formula & space group & case & functional & remark & v$_{t}$ (polycrystal) [km s⁻¹] & Debye temperature Θ$_{D}$ from the average sound velocity [K] \\
\hline
CdSnSTe & R3m & - & PET-OMat-S (machine-learned potential) & - & 1.393 & 155.8 \\
LiSnCl$_{3}$ & Pm & - & DFT-PBEsol & - & 1.245 & 138.1 \\
CsMg3CdAs3 & Pmm2 & - & DFT-r2SCAN & - & 2.169 & 237.9 \\
Ba$_{2}$VO$_{4}$ & I4/mmm & - & DFT-PBEsol & - & 2.953 & 403.3 \\
LiCdInTe$_{2}$Se & P1 & P1 ordering, 56% unlike pairs & PET-OMAD-S (machine-learned potential) & - & 1.493 & 159.4 \\
IrCo$_{2}$PdGa$_{4}$ & R$\bar{3}$m & - & DFT-PBEsol & - & 2.227 & 318.5 \\
Li$_{2}$S & P6$_{3}$/mmc & - & PBEsol+D3 & - & 3.832 & 512.6 \\
FeZn$_{6}$ & Fm$\bar{3}$m & - & DFT-PBEsol & - & 2.638 & 363.2 \\
Cu2Mo2O7 & P-1 & - & DFT-r2SCAN & - & 2.031 & 295.9 \\
Fe2NiZnN & P4/mmm & - & DFT-PBEsol & - & 3.451 & 525.6 \\
D022 VPt3 & I4/mmm & - & DFT-HSE06 & - & 2.509 & 338.8 \\
MnPd2Pt9 & P4/mmm & on the lattice of MnCo2Pt9 & DFT-PBEsol & - & 2.233 & 308.9 \\
MgPd$_{4}$Zn$_{2}$Ga & Amm2 & - & PET-OMat-S (machine-learned potential) & - & 2.140 & 291.0 \\
CaMgV2O7 & C2 & - & DFT-PBEsol & - & 3.073 & 435.0 \\
Co$_{3}$Ni$_{5}$ & I$\bar{4}$m2 & - & DFT-PBEsol & - & 3.527 & 536.4 \\
SrEu3Mg4 & P4/mmm & - & DFT-PBEsol & - & 1.942 & 202.3 \\
V$_{2}$CoNi$_{2}$Si$_{4}$ & P3m1 & - & DFT-PBEsol & - & 3.510 & 495.9 \\
cristobalite-type PNO & I2$_{1}$2$_{1}$2$_{1}$ & - & DFT (LDA) & - & 4.400 & 625.6 \\
KHgSe & C2/m & - & DFT-PBEsol & - & 1.251 & 134.4 \\
CaZn$_{2}$O$_{3}$ & Immm & - & DFT-r2SCAN & - & 3.273 & 483.8 \\
CaMg$_{5}$ZnCu & C2/m & - & MACE-MPA-0 (machine-learned potential) & - & 2.371 & 279.3 \\
LiAgHgSnS$_{3}$Te & Cm & - & PET-OMat-S (machine-learned potential) & - & 1.559 & 173.8 \\
CrAuPd$_{6}$ & P4/mmm & - & DFT-PBEsol & not the ground state & 2.160 & 296.1 \\
Sc4TaNbCo6 & I4/mmm & - & DFT-PBEsol & - & 2.732 & 373.3 \\